crystal; space group; system; functional; result
Ba2OsO6; Fm-3m, no. 225; -; r²SCAN; "density 6.73 g/cm³; energy above competing phases 42 meV/atom; cohesive energy 5.33 eV/atom"
vanadium(II) phosphate (V3(PO4)2); P21/c, no. 14; -; r2SCAN+U; "density 3.76 g/cm³; energy above competing phases 23 meV/atom"
Zn15PtSn8O32; C2/m, no. 12; without spin polarization; r2SCANh; density 6.74 g/cm³
Tl2Zn5Te6; Pm, no. 6; -; r2SCAN+rVV10; "density 6.53 g/cm³; cohesive energy 2.62 eV/atom"